DFT results

amorphous hydrogenated silicon carbonitride (a-SiCN:H) containing 39 at.% hydrogen (Si36N22C28H54 model), reaction Si-CH3 + HF → Si-F + CH4 of one molecule with one Si-CH3 bond, at one 1.86 Å Si–C linkage selected for a low-energy saddle point, target Si bonded to 2 N and 2 C, leaving C to 3 H and 1 Si, with Si–C–X angles of 110°, 111° and 112° by transition-state theory on r²SCAN+rVV10 (remark: not checked against measurements; the glass is a bond-switching model; no tunnelling or back reaction) → log10 of the prefactor in s⁻¹ (including the zero-point term, 25 °C) 13.3, log10 of the rate constant in s⁻¹ (once the molecule is beside the bond, 400 °C) 2.2, log10 of the rate per bond in s⁻¹ (in equilibrium with the gas at 1 bar, 400 °C) -2.4, log10 of the prefactor in s⁻¹ (including the zero-point term, 400 °C) 12.7, log10 of the rate constant in s⁻¹ (once the molecule is beside the bond, 900 °C) 6.4, log10 of the rate per bond in s⁻¹ (in equilibrium with the gas at 1 bar, 900 °C) 1.1